{"compound": "AlIn2N4Sc", "space_group": "P2/m", "method": "GGA-PBEsol", "B_0 [GPa]": 203}
{"compound": "Br2GeI2In2", "space_group": "C2/m", "method": "GGA-PBEsol", "heat of formation [eV per atom]": -0.61}
{"compound": "trigonal Se", "space_group": "P3121", "system": "+3.38% shear strain between [0001] and [1-100]", "method": "r2SCAN+D3(BJ)", "lowest Γ-point phonon frequency excluding acoustic modes (imaginary reported as negative) [1/cm]": 106.6}
{"compound": "Be2STe3Zn2", "space_group": "Pmm2", "method": "GGA-PBEsol", "hole effective mass m_h* harmonically averaged over directions [m_0]": 0.282, "polycrystalline shear modulus in the Voigt-Reuss-Hill approximation [GPa]": 32.74, "Hill-averaged Young's modulus [GPa]": 83.34, "ν (Hill average)": 0.273, "polycrystalline P-wave velocity [km/s]": 4.509}